DFT results

At the r²SCAN with HSE06 band edges level, the point defect Cu_i in monoclinic tungstia (P2_1/c) (remark: further charges may be stable) shows a charge-state transition level (1+/2+) under the CBM of 0.46 eV.